cyclo[CH(CH2CH3)CH2CH2CH2CH2](ads) → cyclo[C(CH2CH3)CH2CH2CH2CH2](ads) + H(ads) on the mixed Ru/Si-terminated (110) surface of CsCl-structured RuSi / r2SCAN+rVV10//rev-vdW-DF2 (remark: the same calculation in rev-vdW-DF2 missed its lab check) / activation barrier from the adsorbed reactant: 1.44 eV / energy of the transition state relative to the gas-phase reactant: 0.56 eV